Formula, Symmetry, Case, Theory, DOS near E_F (about ±0.4 eV) [states/eV per atom]
tetragonal Y2ScTe2, P4/mbm, "hafnium atom occupying an yttrium lattice site, 1 in every 12 substituted", r²SCAN+SOC, 0.841
trigonal CaYCu2Ge2, P-3m1, "neutral vacancy on the copper sublattice, supercell of 24 atoms", PBEsol, 0.501